Simulation summary

Compound, Space group, System, Method, Unit-cell parameter a [Å], Lattice constant b [Å], c lattice constant [Å], Mass density [g cm⁻³], avg. NN distance rNN [Å], out-of-plane strain ε⊥ for the (001) orientation [%]
InLiOTe, Pmm2, (001)-plane biaxial strain: -2.25%, DFT (PBE), 3.673, 4.045, 5.900, 5.026, 2.306, 4.016